When tetragonal MgZn2O3 (space group I-4m2) ((001)-plane biaxial strain: -1.2%) is calculated with DFT (PBEsol), the lattice parameter a is 3.199 angstrom, the lattice parameter c is 13.76 angstrom, the ρ is 4.790 g/cm3, the mean nearest-neighbour distance is 1.966 angstrom, the distance from zinc to the closest atom in its first coordination shell is 1.969 angstrom and the maximum first-shell Zn–neighbour separation r_max is 1.972 angstrom.
When tetragonal Sn2ZnO3 (space group P4/nmm) (at a pressure of 2 GPa) is calculated with r²SCAN+D3(BJ), the lattice parameter a is 3.830 angstrom, the lattice parameter c is 13.15 angstrom, the ρ is 6.038 g/cm3, the mean nearest-neighbour distance is 2.137 angstrom, the distance from zinc to the closest atom in its first coordination shell is 1.974 angstrom and the maximum first-shell Zn–neighbour separation r_max is 1.974 angstrom.
When trigonal HgZnSeTe (space group P3m1) is calculated with DFT (PBEsol), the lattice parameter a is 4.309 angstrom, the lattice parameter c is 7.060 angstrom, the ρ is 6.912 g/cm3, the mean nearest-neighbour distance is 2.546 angstrom, the distance from zinc to the closest atom in its first coordination shell is 2.442 angstrom and the maximum first-shell Zn–neighbour separation r_max is 2.634 angstrom.
We ran DFT (PBE) on trigonal CsAg3O2 (space group P-3m1) ((0001)-plane biaxial strain: -0.8%) and found that its lattice parameter a is 5.755 angstrom, its lattice parameter c is 5.745 angstrom, its ρ is 4.923 g/cm3, its mean nearest-neighbour distance is 2.358 angstrom, its distance from cesium to the closest atom in its first coordination shell is 3.688 angstrom and its maximum first-shell Cs–neighbour separation r_max is 4.066 angstrom.
We ran PBE+U on trigonal Mn2Ni2Ta2O9 (space group P-3c1) and found that its lattice parameter a is 5.290 angstrom and its lattice parameter c is 14.17 angstrom.
We ran DFT-LDA on trigonal Ba2TiVS6 (space group P-3m1) ((11-20)-plane biaxial strain: -0.75%) and found that its lattice parameter a is 6.547 angstrom, its lattice parameter c is 5.465 angstrom, its ρ is 4.602 g/cm3, its mean nearest-neighbour distance is 2.528 angstrom, its distance from titanium to the closest atom in its first coordination shell is 2.379 angstrom and its maximum first-shell Ti–neighbour separation r_max is 2.385 angstrom.
When Sc2AlN3 (space group Immm) is calculated with r2SCAN meta-GGA, the lattice parameter a is 3.067 angstrom, the unit cell dimension b is 4.436 angstrom, the lattice parameter c is 9.191 angstrom, the ρ is 4.220 g/cm3 and the mean nearest-neighbour distance is 2.129 angstrom.
We ran DFT (PBE) on orthorhombic Ge2SiN4 (space group Imma) ((001)-plane biaxial strain: -1%) and found that its lattice parameter a is 5.678 angstrom, its unit cell dimension b is 5.707 angstrom, its lattice parameter c is 8.203 angstrom, its ρ is 5.731 g/cm3, its mean nearest-neighbour distance is 1.906 angstrom and its distance from germanium to the closest atom in its first coordination shell is 1.881 angstrom.